First-principles data

Formula	Space group	System	Functional	Electron affinity χ [eV]
Pb$_{2}$SeTe	I4$_{1}$/amd	(100) slab, 12.6 Å film	r2SCAN	3.44
Ga$_{6}$P$_{5}$Sb	Cm	(010) slab, 5.9 Å film	r2SCAN+rVV10	4.86